Calculations on Cr substituting for Pt in HfZrPtSe₆ in Cm (25% Cr) with HSE06 hybrid DFT (remark: doubtful: the moment doesn't fit the electron count, so bands are partly filled on this k-mesh) yield a computed largest energy gap near the Fermi level of 0.975 eV, a computed energy separation between the highest filled and lowest empty states of 0.000 eV, a total magnetic moment per cell of 2.5 μ_B and a maximum atom-resolved spin moment of 3.077 μ_B. With vdW-DF-cx, we obtain for Cd substituting for Nb in cubic Laves phase NbCr₂ (1 in 8) (remark: doubtful: it includes the strain energy of another functional's geometry) an energy of substitution of 1.12 eV. Calculations on Pt substituting for Ag (site 3 of 4) in Pd₃Ag₇ in P-1 (1 in 21) with r2SCAN meta-GGA yield an a-axis lattice constant of 4.063 angstrom, a b of 5.689 angstrom, a lattice parameter c of 7.516 angstrom, an average distance from the dopant site to its 12 nearest neighbors of 2.832 angstrom and a change in average atomic volume of -0.466 %. Calculations on a neutral Ir vacancy in Sr2IrZn in R3m (28-atom cell, from the pure elements) with DFT (PBEsol) yield a formation energy of 0.65 eV. With r2SCAN meta-GGA, we obtain for Zr₃Mn₃Ge₂Si (10-10) in P-62m (11.3 Å film) (remark: doubtful) a surface energy σ of 2.18 J/m². With HSE06 hybrid DFT, we obtain for a neutral Ge vacancy in ordered Sn₀.₅Ge₀.₅O₂ in C2/m (36-atom cell) a computed largest energy gap near the Fermi level of 1.789 eV, a computed energy separation between the highest filled and lowest empty states of 1.789 eV, a total magnetic moment per cell of 4 μ_B and a maximum atom-resolved spin moment of 0.870 μ_B. With DFT-LDA, we obtain for V₂Co₂Zn (100) in P4/mbm (10.1 Å film) an electronic density of states near the Fermi level (within about 0.2 eV) of 1.117 states/eV per atom, a spin polarisation in the vicinity of the Fermi level of 14.38 % and a maximum atom-resolved spin moment of 1.313 μ_B. With DFT-LDA, we obtain for the (110) surface of CaLaCuGa in F-43m (10.2 Å film) a WF of 3.20 eV. Calculations on neutral Pd on the Hf site in HfPd₄In₃ in I4/mmm (32-atom cell, from the pure elements) with DFT-LDA (remark: doubtful: it includes the strain energy of another functional's geometry) yield a formation energy of 1.46 eV. With evGW@r2SCAN, we obtain for a neutral O vacancy in La₄Cu₄O₄SSe₃ in P4mm (32-atom cell) (remark: doubtful) a computed largest energy gap near the Fermi level of 2.210 eV. With r2SCAN meta-GGA, we obtain for Mg₂Sc₂MnS₆ in C2/m a maximum atom-resolved spin moment of 4.443 μ_B. Calculations on a neutral Ge vacancy (site 4 of 5) in SnGe₁₁ in C222 (24-atom cell) with GFN1-xTB (tight binding) yield an electronic density of states near the Fermi level (within about 0.4 eV) of 0.363 states/eV per atom.